| compound | case | method | remark | result |
|---|---|---|---|---|
| inward diffusion of Si at the stepped Mo(321) surface | 1.8 Si atoms/nm², from its most stable site on the surface to that 2.15 to 4.3 Å deep | r²SCAN+rVV10 + harmonic transition-state theory on rescaled rev-vdW-DF2 geometries and vibrations | not checked against measurements; a whole plane shifted sideways, so it may depend on the slab's size; a lower route may have been missed; the saddle leads to a state with a displaced host atom | log₁₀ rate constant (s⁻¹) at 200 °C -64.6; log₁₀ rate constant (s⁻¹) at 300 °C -51.2; log₁₀ rate constant (s⁻¹) at 400 °C -41.8 |
| S diffusion toward the bulk at the Si-terminated Mo₃Si(110) surface | 1.5 S atoms/nm², from its most stable site up to 2.15 Å deep to that 2.15 to 4.3 Å deep | RPBE + harmonic transition-state theory on rescaled rev-vdW-DF2 geometries and vibrations | not checked against measurements; a host atom moved far off its site; metastable, as a structure with a displaced host atom lies lower | log₁₀ rate constant (s⁻¹) at 200 °C -14.2; log₁₀ rate constant (s⁻¹) at 300 °C -9.6; log₁₀ rate constant (s⁻¹) at 400 °C -6.3 |
| Al₃O₃N in the amorphous state | reaction Al-O + H2 → Al-H + H-O of one molecule with one Al-O bond, at one 1.76 Å bond picked as typical, with the attacked Al bonded to 2 O and 2 N, and the leaving O to 3 Al at angles of 93° and 137° to the bond | transition-state theory on r²SCAN+rVV10 | not checked against measurements; a learned potential made the glass; other bonds change too; the search is unsure in glasses with a metal; the attacked bond doesn't fully break; no tunnelling or back reaction | log10(k/s⁻¹) at 400 °C, with the molecule already next to the bond 0.2; base-10 logarithm of the per-bond reaction rate in s⁻¹ under equilibrium with the gas phase (p = 1 bar, T = 400 °C) -11.5; log10(k/s⁻¹) at 900 °C, with the molecule already next to the bond 5.6; base-10 logarithm of the per-bond reaction rate in s⁻¹ under equilibrium with the gas phase (p = 1 bar, T = 900 °C) -3.9 |
| outward diffusion of N at the Si/Ti-terminated Ti5Si3(0001) surface | the most weakly bound atom of an adsorbed layer of 10.4 N atoms/nm² (5 per cell), with the others left on the surface, from its most stable site up to 2.15 Å deep to that on the surface | BEEF-vdW + harmonic transition-state theory on rescaled rev-vdW-DF2 geometries and vibrations | not checked against measurements; metastable, as a structure with one of the layer's atoms under the surface lies lower; the highest saddle may be that of a move along the surface; rough, as the saddle is mainly a motion of other atoms | log₁₀ rate constant (s⁻¹) at 200 °C -21.3; log₁₀ rate constant (s⁻¹) at 300 °C -15.3; log₁₀ rate constant (s⁻¹) at 400 °C -11.1 |
| near-surface outward diffusion of atomic S in the Si-terminated NiSi₂(111) slab | 2.0 S atoms/nm², from its most stable site up to 2.58 Å deep to that on the surface | r²SCAN+rVV10 + harmonic transition-state theory on rescaled rev-vdW-DF2 geometries and vibrations | not checked against measurements; a host atom moved far off its site; metastable, as a structure with a displaced host atom lies lower; the saddle leads to a state with a displaced host atom | log₁₀ rate constant (s⁻¹) at 200 °C 11.9; log₁₀ rate constant (s⁻¹) at 300 °C 12.1; log₁₀ rate constant (s⁻¹) at 400 °C 12.3 |
| outward migration of sulfur at Cu(100) | 1.7 S atoms/nm², from its most stable site 2.15 to 4.3 Å deep to that on the surface | BEEF-vdW + harmonic transition-state theory on rescaled rev-vdW-DF2 geometries and vibrations | not checked against measurements; the saddle leads to a state with a displaced host atom | log₁₀ rate constant (s⁻¹) at 200 °C 12.1; log₁₀ rate constant (s⁻¹) at 300 °C 12.2; log₁₀ rate constant (s⁻¹) at 400 °C 12.3 |
| outward diffusion of H at the Al-terminated γ-TiAl(110) surface | indices of the four-atom cell, 1.5 H atoms/nm², from its most stable site 2.15 to 5 Å deep to that up to 2.15 Å deep, no tunneling | r²SCAN+rVV10 + harmonic transition-state theory on rescaled rev-vdW-DF2 geometries and vibrations | not checked against measurements; the slab may have a lower magnetic state | log₁₀ rate constant (s⁻¹) at 200 °C 5.7; log₁₀ rate constant (s⁻¹) at 300 °C 7.0; log₁₀ rate constant (s⁻¹) at 400 °C 7.8 |
| amorphous organosilicate dielectric (SiCOH) containing one -CH3 group per silicon atom (simulated as Si₂₂C₂₂O₃₃H₆₆) | reaction Si-O + CH3OH → Si-OCH3 + H-O of one molecule with one Si-O bond, at one 1.63 Å bond picked for a low product, with the attacked Si bonded to 4 O, and the leaving O to 2 Si at an angle of 128° to the bond | transition-state theory on r²SCAN+rVV10 | not checked against measurements; the glass is a bond-switching model; may be several orders of magnitude too high; no tunnelling or back reaction | log10(k/s⁻¹) at 25 °C, with the molecule already next to the bond -15.9; base-10 logarithm of the per-bond reaction rate in s⁻¹ under equilibrium with the gas phase (p = 1 bar, T = 25 °C) -24.3 |
| amorphous Zn2SiO4 | reaction Zn-O + CH3OH → Zn-OCH3 + H-O of one molecule with one Zn-O bond, at one 2.01 Å bond picked as typical, with the attacked Zn bonded to 4 O, and the leaving O to 1 Si and 3 Zn at angles of 95°, 123° and 135° to the bond | transition-state theory on r²SCAN+rVV10 | not checked against measurements; a learned potential made the glass; other bonds change too; may be several orders of magnitude too high; the search is unsure in glasses with a metal; includes the molecule's move from another atom, where it may react more easily; no tunnelling or back reaction | log10(k/s⁻¹) at 25 °C, with the molecule already next to the bond -14.6 |
| outward migration of hydrogen at Ru(101̄1) | 1.5 H atoms/nm², from its most stable site 2.15 to 4.3 Å deep to that up to 2.15 Å deep, no tunneling | RPBE + harmonic transition-state theory on rescaled rev-vdW-DF2 geometries and vibrations | the same calculation in rev-vdW-DF2 missed its lab check | log₁₀ rate constant (s⁻¹) at 200 °C 7.2; log₁₀ rate constant (s⁻¹) at 300 °C 8.2; log₁₀ rate constant (s⁻¹) at 400 °C 8.9 |
| F penetration into Al-terminated θ-CuAl₂(001) | 1.4 F atoms/nm², from its most stable site on the surface to that up to 2.15 Å deep | rev-vdW-DF2 + harmonic transition-state theory | not checked against measurements; not fully relaxed | log₁₀ rate constant (s⁻¹) at 200 °C -10.2; log₁₀ rate constant (s⁻¹) at 300 °C -6.2; log₁₀ rate constant (s⁻¹) at 400 °C -3.5 |
| outward diffusion of N at the Ni/Si-terminated NiSi(010) surface | axes b < a < c, the most weakly bound atom of an adsorbed layer of 10.4 N atoms/nm² (6 per cell), with the others left on the surface, from its most stable site up to 2.15 Å deep to that on the surface | BEEF-vdW + harmonic transition-state theory on rescaled rev-vdW-DF2 geometries and vibrations | not checked against measurements; a host atom moved far off its site; metastable, as a structure with a displaced host atom lies lower; a lower route may have been missed; a lower minimum on the inner side makes the barrier from there higher; the saddle leads to a state with a displaced host atom | log₁₀ rate constant (s⁻¹) at 200 °C 6.1; log₁₀ rate constant (s⁻¹) at 300 °C 7.3; log₁₀ rate constant (s⁻¹) at 400 °C 8.1 |
| gas-phase reaction Al(CH3)I2 → AlI + CH3I | - | transition-state theory on PBE0-D3(BJ) with Lindemann falloff | the same calculation in ωB97M-V missed its lab check on main-group rates | log₁₀ of the unimolecular rate constant k_uni (s⁻¹) at 300 °C in 100 Pa of N₂ -20.4 |
| amorphous SiBCN with 8 at.% H (Si₂₈B₂₄N₅₄C₈H₁₀ model) | reaction B-N + CH3OH → B-OCH3 + H-N of one molecule with one B-N bond, at one 1.51 Å bond picked as typical, with the attacked B bonded to 2 N and 1 C, and the leaving N to 1 B and 2 Si at angles of 124° and 140° to the bond | transition-state theory on r²SCAN+rVV10 | not checked against measurements; the glass is a bond-switching model; this glass's gap and easiest reactions may be those of defects; the attacked bond doesn't fully break; no tunnelling or back reaction | log10(k/s⁻¹) at 400 °C, with the molecule already next to the bond -8.7; base-10 logarithm of the per-bond reaction rate in s⁻¹ under equilibrium with the gas phase (p = 1 bar, T = 400 °C) -12.1; log10(k/s⁻¹) at 900 °C, with the molecule already next to the bond -0.4; base-10 logarithm of the per-bond reaction rate in s⁻¹ under equilibrium with the gas phase (p = 1 bar, T = 900 °C) -5.5 |
| inward diffusion of B at the Si-terminated MnP-type RhSi(011) surface | axes b < a < c, 1.3 B atoms/nm², from its most stable site on the surface to that up to 2.15 Å deep | rev-vdW-DF2 + harmonic transition-state theory | not checked against measurements | log₁₀ rate constant (s⁻¹) at 200 °C 5.5; log₁₀ rate constant (s⁻¹) at 300 °C 6.7; log₁₀ rate constant (s⁻¹) at 400 °C 7.6 |
| amorphous InGaZnO4 | reaction Zn-O + NH3 → Zn-NH2 + H-O of one molecule with one Zn-O bond, at one 1.97 Å bond picked as typical, with the attacked Zn bonded to 5 O, and the leaving O to 1 Ga, 1 Zn and 1 In at angles of 99° and 126° to the bond | transition-state theory on r²SCAN+rVV10 | not checked against measurements; a learned potential made the glass; other bonds change too; the search is unsure in glasses with a metal; includes the molecule's move from another atom, where it may react more easily; the attacked bond doesn't fully break; no tunnelling or back reaction | log10(k/s⁻¹) at 400 °C, with the molecule already next to the bond 4.3; log10(k/s⁻¹) at 900 °C, with the molecule already next to the bond 8.2 |
| amorphous Hf2Si2O5N2 | reaction Hf-O + NH3 → Hf-NH2 + H-O of one molecule with one Hf-O bond, at one 2.03 Å bond picked as typical, with the attacked Hf bonded to 5 O and 1 N, and the leaving O to 1 Si and 2 Hf at angles of 84° and 131° to the bond | transition-state theory on r²SCAN+rVV10 | not checked against measurements; a learned potential made the glass; other bonds change too; the search is unsure in glasses with a metal; includes the molecule's move from another atom, where it may react more easily; the attacked bond doesn't fully break; no tunnelling or back reaction | log10(k/s⁻¹) at 400 °C, with the molecule already next to the bond 0.7; log10(k/s⁻¹) at 900 °C, with the molecule already next to the bond 6.0 |
| BSG (Si₃₀B₈O₇₂, B:Si = 4:15) | reaction B-O + H2 → B-H + H-O of one molecule with one B-O bond, at one 1.37 Å bond picked for a low transition state, with the attacked B bonded to 3 O, and the leaving O to 1 B and 1 Si at an angle of 124° to the bond | transition-state theory on r²SCAN+rVV10 | not checked against measurements; the glass is a bond-switching model; may be several orders of magnitude too high; no tunnelling or back reaction | log10(k/s⁻¹) at 25 °C, with the molecule already next to the bond -20.5; base-10 logarithm of the per-bond reaction rate in s⁻¹ under equilibrium with the gas phase (p = 1 bar, T = 25 °C) -24.9 |
| inward diffusion of C at the Si/Ti-terminated TiSi(210) surface | axes b < c < a, 1.0 C atoms/nm², from its most stable site on the surface to that up to 2.15 Å deep | r²SCAN+rVV10 + harmonic transition-state theory on rescaled rev-vdW-DF2 geometries and vibrations | not checked against measurements | log₁₀ rate constant (s⁻¹) at 200 °C 6.9; log₁₀ rate constant (s⁻¹) at 300 °C 8.0; log₁₀ rate constant (s⁻¹) at 400 °C 8.7 |
| inward migration of O at the mixed Si/Ti-terminated (131) surface of C54-TiSi₂ | axes a < b < c, the most weakly bound atom of an adsorbed layer of 5.4 O atoms/nm² (4 per cell), with the others left on the surface, from its most stable site up to 2.15 Å deep to that 2.15 to 4.3 Å deep | BEEF-vdW + harmonic transition-state theory on rescaled rev-vdW-DF2 geometries and vibrations | not checked against measurements; metastable, as a structure with another adatom moved lies lower | log₁₀ rate constant (s⁻¹) at 200 °C 2.2; log₁₀ rate constant (s⁻¹) at 300 °C 4.1; log₁₀ rate constant (s⁻¹) at 400 °C 5.4 |
| CaMgSi₂O₆ in the amorphous state | reaction Si-O + NH3 → Si-NH2 + H-O of one molecule with one Si-O bond, at one 1.7 Å bond picked for a low transition state, with the attacked Si bonded to 5 O, and the leaving O to 2 Si at an angle of 126° to the bond | transition-state theory on r²SCAN+rVV10 | not checked against measurements; a learned potential made the glass; other bonds change too; may be several orders of magnitude too high; the search is unsure in glasses with a metal; includes the molecule's move from another atom, where it may react more easily; rough, as the saddle's unstable mode wasn't resolved; no tunnelling or back reaction | log10(k/s⁻¹) at 25 °C, with the molecule already next to the bond 3.2 |
| GeS₂ in the amorphous state | reaction Ge-S + HCl → Ge-Cl + H-S of one molecule with one Ge-S bond, at one 2.27 Å bond picked as typical, with the attacked Ge bonded to 4 S, and the leaving S to 2 Ge at an angle of 82° to the bond | transition-state theory on r²SCAN+rVV10 | not checked against measurements; a learned potential made the glass; may be several orders of magnitude too high; a higher saddle may lie on the way; no tunnelling or back reaction | log10(k/s⁻¹) at 25 °C, with the molecule already next to the bond -8.4; base-10 logarithm of the per-bond reaction rate in s⁻¹ under equilibrium with the gas phase (p = 1 bar, T = 25 °C) -9.8 |
| O diffusion toward the bulk at the Si-terminated ZrSi₂(021) surface | axes c < a < b, the most weakly bound atom of an adsorbed layer of 9.8 O atoms/nm² (6 per cell), with the others left on the surface, from its most stable site up to 2.58 Å deep to that 2.58 to 5.16 Å deep | rev-vdW-DF2 + harmonic transition-state theory | not checked against measurements; metastable, as a structure with a displaced host atom lies lower | log₁₀ rate constant (s⁻¹) at 200 °C -13.4; log₁₀ rate constant (s⁻¹) at 300 °C -8.8; log₁₀ rate constant (s⁻¹) at 400 °C -5.6 |
| inward diffusion of hydrogen at the Si-terminated (101̄1) face of hexagonal MoSi₂ | the most weakly bound atom of an adsorbed layer of 9.8 H atoms/nm² (7 per cell), with the others left on the surface, from its most stable site up to 2.15 Å deep to that 2.15 to 4.3 Å deep, no tunneling | BEEF-vdW + harmonic transition-state theory on rescaled rev-vdW-DF2 geometries and vibrations | not checked against measurements | log₁₀ rate constant (s⁻¹) at 200 °C 7.1; log₁₀ rate constant (s⁻¹) at 300 °C 8.1; log₁₀ rate constant (s⁻¹) at 400 °C 8.9 |
| a-SiCN:H (21 at.% H, Si₄₆N₃₂C₂₆H₂₈) | reaction Si-H + H2 → Si-H + H2 of one molecule with one Si-H bond, at one 1.49 Å bond picked for a low transition state, with the attacked Si bonded to 1 H, 1 N and 2 C, and the leaving H to 1 Si | transition-state theory on r²SCAN+rVV10 | not checked against measurements; the glass is a bond-switching model; other bonds change too; this glass's gap and easiest reactions may be those of defects; no tunnelling or back reaction | log10(k/s⁻¹) at 400 °C, with the molecule already next to the bond -7.7; base-10 logarithm of the per-bond reaction rate in s⁻¹ under equilibrium with the gas phase (p = 1 bar, T = 400 °C) -9.9; log10(k/s⁻¹) at 900 °C, with the molecule already next to the bond -0.6; base-10 logarithm of the per-bond reaction rate in s⁻¹ under equilibrium with the gas phase (p = 1 bar, T = 900 °C) -2.9 |
| near-surface outward diffusion of atomic N in the Al-terminated Al₃Ti(110) slab | 1.4 N atoms/nm², from its most stable site up to 2.15 Å deep to that on the surface | r²SCAN+rVV10 + harmonic transition-state theory on rescaled rev-vdW-DF2 geometries and vibrations | not checked against measurements | log₁₀ rate constant (s⁻¹) at 200 °C 1.4; log₁₀ rate constant (s⁻¹) at 300 °C 3.4; log₁₀ rate constant (s⁻¹) at 400 °C 4.8 |
| outward diffusion of N at the Al-terminated Al3Ta(110) surface | 1.4 N atoms/nm², from its most stable site 2.15 to 5 Å deep to that up to 2.15 Å deep | r²SCAN+rVV10 + harmonic transition-state theory on rescaled rev-vdW-DF2 geometries and vibrations | not checked against measurements | log₁₀ rate constant (s⁻¹) at 200 °C 0.3; log₁₀ rate constant (s⁻¹) at 300 °C 2.5; log₁₀ rate constant (s⁻¹) at 400 °C 4.0 |
| S diffusion toward the bulk at the Si-terminated IrSi(011) surface | axes b < a < c, 1.3 S atoms/nm², from its most stable site on the surface to that up to 2.15 Å deep | r²SCAN+rVV10 + harmonic transition-state theory on rescaled rev-vdW-DF2 geometries and vibrations | not checked against measurements; a whole plane shifted sideways, so it may depend on the slab's size; a lower route may have been missed; the saddle leads to a state with a displaced host atom | log₁₀ rate constant (s⁻¹) at 200 °C -37.5; log₁₀ rate constant (s⁻¹) at 300 °C -28.7; log₁₀ rate constant (s⁻¹) at 400 °C -22.6 |
| bulkward diffusion of C at ε-TaN(101̄1) (N termination) | 1.2 C atoms/nm², from its most stable site on the surface to that up to 2.15 Å deep | rev-vdW-DF2 + harmonic transition-state theory | not checked against measurements; rough, as the saddle is mainly a motion of other atoms | log₁₀ rate constant (s⁻¹) at 200 °C -6.5; log₁₀ rate constant (s⁻¹) at 300 °C -3.1; log₁₀ rate constant (s⁻¹) at 400 °C -0.7 |
| Nb₂O₅ in the amorphous state | reaction Nb-O + CH3OH → Nb-OCH3 + H-O of one molecule with one Nb-O bond, at one 3.39 Å bond picked for a low transition state, with the attacked Nb bonded to 5 O, and the leaving O to 2 Nb at angles of 113° and 134° to the bond | transition-state theory on r²SCAN+rVV10 | not checked against measurements; a learned potential made the glass; other bonds change too; may be several orders of magnitude too high; the search is unsure in glasses with a metal; rough, as the saddle's unstable mode wasn't resolved; the attacked bond doesn't fully break; no tunnelling or back reaction | log10(k/s⁻¹) at 25 °C, with the molecule already next to the bond 9.2 |